* MgHf2Os (space group Fm-3m): r2SCAN rigidity modulus 68 GPa, Young's modulus E 177 GPa
* PtAsP (space group P213), temperature: 300: r2SCAN c-axis phonon thermal conductivity κph at T = 300 K (Boltzmann transport equation, r²SCAN meta-GGA) 45.23 W/(m·K)
* MgFeScO4 (space group P4122, no. 91), (110) slab: r2SCAN+U (remark: may be polar) surface energy 1.81 J m⁻²
* ScHfOs2 (space group Fm-3m, no. 225): r2SCAN electrical resistivity at 300 K 5.6 μΩ-cm
* GaSiCN (space group R3m, no. 160), temperature: 300, grain: 20: HSE06 κL along c at 300 K (HSE06, phonon BTE) 138.68 W/(m·K)
* SrCaPbSe3 (space group I4mm, no. 107), temperature: 600, bands: hse06, carriers: electrons, doping: 19: r2SCAN's bands fitted to HSE06's (with spin-orbit coupling) band-gap energy of the bands employed, from HSE06 with spin-orbit coupling (SOC) 1.20 eV
* Mn2RhO6 (space group P42/mnm, no. 136): r2SCAN+U enthalpy of formation -1.55 eV per atom
* Fe3Co2 (space group I4/mmm): a learned potential lowest two-atom swap energy from a machine-learned potential (MLIP-relaxed cells, no DFT relaxation) 0.18 eV, machine-learned potential energy difference, lowest competing ordering minus the given structure, in cells relaxed by that potential and not by DFT (smallest cells, or any size if clearly below that structure) -4 meV atom⁻¹
* MgZn2As2 (space group P42/nmc, no. 137), temperature: 300: Boltzmann equation in PET-MAD, on a structure that the potential relaxed and DFT didn't mean relative phonon linewidth at 300 K (BTE, machine-learning potential) 29.30 %
* CsBa2SiO4F (space group I4/mcm, no. 140): G0W0@r2SCAN (with r2SCAN's spin-orbit coupling added) calculated smallest direct gap from G0W0 with spin-orbit coupling 7.05 eV, calculated ΔEg (direct minus fundamental, SOC-corrected G0W0) 0.02 eV
* HfSnS3 (space group Pnma): HSE06, on the structure from r2SCAN+rVV10, of the electrons alone, at long wavelengths HSE06-calculated refractive-index anisotropy Δn 0.226, HSE06 refractive index 2.739
* pyroxmangite (manganese metasilicate): r2SCAN+U, Reuss's bound at 300 K Reuss-averaged bulk modulus at 300 K from r2SCAN with a Hubbard U correction 90.9 GPa [lab value: MnSiO3 (clinopyroxene P21/c): bulk modulus = 102 GPa]
* InV7O18 (space group P1, no. 1): r2SCAN+U calculated direct gap Eg^dir 1.21 eV, calculated band gap with SOC 1.09 eV
* Zn(OH)2·H2O (space group P31c), (10-11) surface: r2SCAN (remark: may be polar) surface energy 0.35 J m⁻²
* ZrIrBi (space group F-43m, no. 216): Meep, on r2SCAN+rVV10 with the gap of HSE06 extinction ratio of the wire grid at 365 nm 51.8 dB, transmission of the wire grid at 365 nm 53 %
* LiHoS2 (space group P-421m, no. 113): a model fitted to full electron-phonon transport (PBEsol, on bands fitted to HSE06's) optimal orientation-averaged n-type S²σ from a model fitted to full e-ph matrix elements 2.4 μW/(cm K²)